| compound | symmetry | theory | average distance from the W site to its 3 nearest neighbors [Å] |
|---|---|---|---|
| monoclinic NbWGaC | Pm | r²SCAN | 2.120 |